DFT results

Within r²SCAN, Y₄ScIn in P2₁/m, #11 is found to have an average net Bader charge per Y atom of 0.66 e, an average net Bader charge per Sc atom of -0.35 e and an average net Bader charge per In atom of -2.27 e.